First-principles data

According to r²SCAN+rVV10, MoCl5 on the clean Ti-terminated TiN(111) surface (adsorbed as the whole molecule, 1.08 per square nanometre) (remark: may include a change of the slab's magnetic state; the slab's magnetism is unchecked; the slab's magnetism is probably much exaggerated; at best metastable, as a reacted form is lower in r2SCAN+rVV10) has a shortest interfacial Mo-Ti bond, adsorbate Mo to substrate Ti of 2.52 angstrom, a shortest interfacial Cl-Ti bond, adsorbate Cl to substrate Ti of 2.44 angstrom and a largest adsorption-induced change in Mo-Cl bond length of 0.284 angstrom.